DFT results

hybrid DFT (HSE06) gives La on Zr's site next to Ta on Zr's site in monoclinic ZrO2 (P21/c) (charge +1, spin 1/2, about C1 symmetry, nucleus: Zr with 7 O at 2.01 to 2.38 Å, 2.22 Å from the atom with the most spin) (remark: hardly checked against measurements for such a metal; a lower, rearranged state exists; the isotropic part lacks core polarization) a ⁹¹Zr anisotropic hyperfine coupling constant b (A∥ = a + 2b) of -2.13 MHz.